Simulation summary

When Sb_Si (next to 2 Ni, 4 Pt and 2 Si) in Pt3NiSi4 (Pm, #6) (25% Sb) is calculated with PBEsol, the DOS near EF (about ±0.4 eV) is 0.322 states/eV per atom.
We ran PBE on Cl substituting for C (site 1 of 2) in Nb2TiC3 (C2/m) (1 in 15) and found that its DOS near EF (about ±0.4 eV) is 0.333 states/eV per atom.
We ran RPBE on P_C (site 3 of 4) in Ta5NbC6 (P2/m, #10) (16.7% P) and found that its DOS near EF (about ±0.4 eV) is 0.411 states/eV per atom.
When W_Ta in TaNbC2 (R-3m, #166) (1 in 8) is calculated with PBEsol, the DOS near EF (about ±0.4 eV) is 0.340 states/eV per atom.
We ran PBE on V (Im-3m, #229) and found that its DOS near EF (about ±0.4 eV) is 1.636 states/eV per atom, its direction-averaged ωp is 8.412 eV and its orientation-averaged ρλ product is 3.370 10⁻¹⁶ Ω m². Measurements on it find a plasma energy of 5.29 eV (from infrared Drude fit, optical).
We ran PBE on InGaNAs (R3m) (remark: doubtful) and found that its DOS near EF (about ±0.4 eV) is 0.092 states/eV per atom.
We ran optB86b-vdW on HfTaN2 (Amm2) and found that its DOS near EF (about ±0.4 eV) is 0.318 states/eV per atom.
When HfTi2N3 (P-3m1, #164) is calculated with PBE, the DOS near EF (about ±0.4 eV) is 0.387 states/eV per atom.
When Sc3Hf2ZrFeTe2 (Amm2, #38) is calculated with PBE, the DOS near EF (about ±0.4 eV) is 0.977 states/eV per atom, the electron spin polarization in an energy window around EF is -2.57 % and the energy of mixing ΔE_mix (reference states: Sc3Zr3FeTe2 and Sc3Hf3FeTe2, both in space group Amm2) is -15.31 meV atom⁻¹.
We ran RPBE on Al3InN2As2 (P3m1, #156) and found that its DOS near EF (about ±0.4 eV) is 0.100 states/eV per atom.
When neutral Va_V in Heusler VCo2Al (32-atom cell) is calculated with r²SCAN, the DOS near EF (about ±0.4 eV) is 0.479 states/eV per atom, the net spin magnetization integrated over the cell is 11 μ_B and the highest spin magnetic moment among all atomic sites is 1.045 μ_B.
When SnGe5Si2 (P3m1) is calculated with rSCAN, the DOS near EF (about ±0.4 eV) is 0.066 states/eV per atom.
When N_O in rutile RuO2 (1 in 16) is calculated with RPBE (remark: doubtful: the average over energy may be far from the value at the Fermi level itself, and can even change the other way), the DOS near EF (about ±0.4 eV) is 0.647 states/eV per atom.
We ran PBE+D3(BJ) on As substituting for Se (site 5 of 6) in TaWSSe3 (Pm) (16.7% As) and found that its DOS near EF (about ±0.4 eV) is 0.391 states/eV per atom.
We ran BLYP on a neutral Sb vacancy in Na4RuPtSb4 (P-1) (30-atom cell) and found that its DOS near EF (about ±0.4 eV) is 0.505 states/eV per atom.
We ran LDA on A15 Nb3Ge (remark: doubtful) and found that its DOS near EF (about ±0.4 eV) is 1.060 states/eV per atom.
We ran AM05 on neutral v_C in Si4C3Ge (P-43m, #215) (64-atom cell) (remark: doubtful) and found that its DOS near EF (about ±0.4 eV) is 0.101 states/eV per atom.
When Br_Te (3-fold site) in PtPdTe2S2 (Pm, #6) (1 in 8) is calculated with vdW-DF-cx, the DOS near EF (about ±0.4 eV) is 0.340 states/eV per atom.
When Co3Ni3P2As4 (Cm, #8) is calculated with r²SCAN, the DOS near EF (about ±0.4 eV) is 0.420 states/eV per atom.
When Hf_Sc in ScTaMo4 (F-43m, #216) (1 in 4) is calculated with SCAN, the DOS near EF (about ±0.4 eV) is 0.521 states/eV per atom.
When PtCoNi2Al4 (P4mm) is calculated with SCAN, the DOS near EF (about ±0.4 eV) is 0.392 states/eV per atom, the electron spin polarization in an energy window around EF is 0.15 % and the highest spin magnetic moment among all atomic sites is 0.904 μ_B.
When neutral v_N in rock salt HfN (Fm-3m, #225) (32-atom cell) is calculated with PBEsol, the DOS near EF (about ±0.4 eV) is 0.321 states/eV per atom.
When As substituting for Si in A15 Mo3Si (Pm-3n) (1 in 8) is calculated with r²SCAN, the DOS near EF (about ±0.4 eV) is 0.469 states/eV per atom.
When CoNiSi4 (P4/mmm) (under -2% of biaxial strain in the (001) plane) is calculated with PBEsol, the DOS near EF (about ±0.4 eV) is 0.184 states/eV per atom.
We ran LDA (VWN) on A15 Nb3Pt (Pm-3n, #223) (remark: doubtful) and found that its DOS near EF (about ±0.4 eV) is 1.035 states/eV per atom.
When As substituting for Ge in WMoGeSi3 (Cm) (25% As) is calculated with PBEsol, the DOS near EF (about ±0.4 eV) is 0.183 states/eV per atom.
When Sn_Tl in B2 MgTl (25% Sn) is calculated with PBEsol, the DOS near EF (about ±0.4 eV) is 0.418 states/eV per atom.
We ran PBE on GaIn2H9 (P-3m1) and found that its DOS near EF (about ±0.4 eV) is 0.112 states/eV per atom.
When a neutral Sn-on-Ge antisite in Si4GeSn3 (Cm) (32-atom cell) is calculated with r²SCAN, the DOS near EF (about ±0.4 eV) is 0.040 states/eV per atom.
When Ti4Al3Si4Ge (C2, #5) is calculated with SCAN, the DOS near EF (about ±0.4 eV) is 0.604 states/eV per atom.
We ran PBE on neutral O_i in HgBa2CuO4 (P4/mmm, #123) (32-atom cell) (remark: doubtful) and found that its DOS near EF (about ±0.4 eV) is 0.335 states/eV per atom.
We ran PBE on HfZrW4 (F-43m) and found that its DOS near EF (about ±0.4 eV) is 0.478 states/eV per atom.